{"formula": "monoclinic indium germanate", "xc": "r2SCAN", "elastic tensor component C11 [GPa]": 239, "elastic tensor component C12 [GPa]": 119, "elastic tensor component C13 [GPa]": 121, "elastic tensor component C22 [GPa]": 188, "elastic tensor component C23 [GPa]": 122, "elastic tensor component C33 [GPa]": 227}
{"formula": "AgMg2GaTe4", "sg": "I-42m", "xc": "r2SCAN+rVV10", "elastic tensor component C11 [GPa]": 55.4, "elastic tensor component C12 [GPa]": 37.0, "elastic tensor component C13 [GPa]": 37.1, "elastic tensor component C33 [GPa]": 53.6, "elastic tensor component C44 [GPa]": 19.7, "elastic tensor component C66 [GPa]": 21.1}
{"formula": "MnVO4", "sg": "Imma", "xc": "r2SCAN+U", "elastic tensor component C44 [GPa]": 31.2, "elastic tensor component C55 [GPa]": 51.0, "elastic tensor component C66 [GPa]": 122}
{"formula": "scandium niobate", "sg": "Cmmm", "xc": "r2SCAN", "elastic tensor component C11 [GPa]": 490, "elastic tensor component C12 [GPa]": 27.8, "elastic tensor component C13 [GPa]": 151, "elastic tensor component C22 [GPa]": 327, "elastic tensor component C23 [GPa]": 124, "elastic tensor component C33 [GPa]": 469}